Simulation summary

According to PBE, a (11-20) slab of scandium indium nitride (ScInN$_{2}$) in #156 (film thickness 7.1 Å) has an ionization energy of 4.59 eV. As measured, PbTe (Fm-3m) has an ionisation energy of 5 eV (photoemission threshold). At the LDA level, a (001) slab of rock-salt lead telluride in #225 (film thickness 13.1 Å) shows an ionization energy of 4.99 eV. According to PBE+D3(BJ), SbOBr in P4/nmm has a lattice constant a of 3.809 Å, a unit-cell parameter c of 8.199 Å, a crystallographic density D$_{x}$ of 6.076 g cm⁻³, an average nearest-neighbor distance ⟨d$_{NN}$⟩ of 2.545 Å and a mean bond length at the Sb site for 4-fold coordination of 2.264 Å. At the r2SCAN+rVV10 level, a neutral vacancy on the In sublattice (4-fold site) in indium gallium oxide (InGaO$_{3}$) in #8 (simulation box of 30 atoms) shows a total magnetization of the cell of 3 μ_B and a max. atomic spin moment m$_{s}$ of 0.808 μ_B. According to PBEsol, a slab cut parallel to the (100) plane of titanium monosilicide (TiSi) (roughly 13 Å in thickness, outermost Si sites occupied by C) has a work function Φ of 3.02 eV. At the MACE-MPA-0 (machine-learned potential) level, a Bi dopant on a Sn site (next to 1 S and 5 Se) in TiSn$_{2}$SSe$_{5}$ in #8 (site fraction 1/6) (remark: doubtful: it includes the strain energy of another functional's geometry) shows a ΔE$_{sub}$ of 0.55 eV. According to r2SCAN, a (100) slab of hafnium zirconium nitride (HfZrN) in #31 (film thickness 4.9 Å) has an electronic density of states near the Fermi level (within about 0.2 eV) of 0.865 states/eV per atom. According to r2SCAN+rVV10, a two-dimensional (2D) nanosheet of boron nitride (BN) in #187 (4-layer slab) (remark: doubtful) has a thickness between the outermost atoms of 9.819 Å. At the PBE level, a Mn dopant on a Cu site in silver copper sulfide (AgCuS) in #63 (biaxial ε$_{∥}$ = +1.5% on (001), doping level 1/8) shows a ΔE$_{sub}$ of 0.28 eV. At the PBEsol level, the (110) surface of FeCo2Ni3 in P4mm (3.5 Å film) shows a surface formation energy of 2.72 J m⁻². At the PET-MAD-S 1.6 (machine-learned potential) level, ZnSiBi2 in R3m shows a V/N of 31.0 Å³ per atom. According to PBEsol, a (110) slab of intermetallic ScTaRu$_{2}$ in #225 (film thickness 6.7 Å) (remark: doubtful) has a Fermi-level density of states of 0.948 states/eV per atom.